First-principles data

| Formula | Case | Theory | Remark | Result |
|---|---|---|---|---|
| a free-standing (111) film of 5 cation layers cut from rhombohedral (R3) HfO2 | indexed on a 5.1 × 5.1 × 5.1 Å cell, 1×2 cell, with 1 × (O²⁻ added on the positive face and O²⁻ taken off on the negative face) per 88 Å² cell, faces named by its polarization as cut | r2SCAN+rVV10 | not checked against measurements; the film left that phase as it relaxed, and what it became depends on the search | layer-averaged cation Bader charge (cation layer 1, numbered from the positive face of the polarisation) 2.63 e; layer-averaged cation Bader charge (cation layer 2, numbered from the positive face of the polarisation) 2.66 e; layer-averaged cation Bader charge (cation layer 3, numbered from the positive face of the polarisation) 2.66 e; layer-averaged cation Bader charge (cation layer 4, numbered from the positive face of the polarisation) 2.66 e; layer-averaged cation Bader charge (cation layer 5, numbered from the positive face of the polarisation) 2.63 e |
| a free-standing (110) film of 5 cation layers cut from monoclinic (P21/c) Hf0.5Zr0.5O2 | Hf and Zr in alternate planes, bare | r2SCAN+rVV10 | not checked against measurements | ⟨q_Bader⟩ of cations in cation layer 1 (numbered from the higher-E_vac side) 2.57 e; ⟨q_Bader⟩ of cations in cation layer 2 (numbered from the higher-E_vac side) 2.65 e; ⟨q_Bader⟩ of cations in cation layer 3 (numbered from the higher-E_vac side) 2.66 e; ⟨q_Bader⟩ of cations in cation layer 4 (numbered from the higher-E_vac side) 2.64 e; ⟨q_Bader⟩ of cations in cation layer 5 (numbered from the higher-E_vac side) 2.59 e |
| isolated slab with 6 metal-atom layers built from bulk P21/c ZrO₂ in the (001) orientation | at +1.5% biaxial strain, bare | r2SCAN+rVV10 | not checked against measurements | mean cation Bader charge Q_B in cation layer 1 from the surface, averaged over the upper and lower faces 2.60 e; mean cation Bader charge Q_B in cation layer 2 from the surface, averaged over the upper and lower faces 2.67 e; mean cation Bader charge Q_B in cation layer 3 from the surface, averaged over the upper and lower faces 2.67 e |
| (100)-oriented freestanding β-Ga₂O₃ (C2/m) film 6 cation layers thick | indexed on a 12.2 × 3.0 × 5.8 Å cell, 2×1 cell, with 4 HF taken up on each face per 35 Å² cell | r2SCAN+rVV10 | not checked against measurements | mean cation Bader charge Q_B in cation layer 1 from the surface, averaged over the upper and lower faces 1.98 e; mean cation Bader charge Q_B in cation layer 2 from the surface, averaged over the upper and lower faces 1.95 e; mean cation Bader charge Q_B in cation layer 3 from the surface, averaged over the upper and lower faces 1.96 e |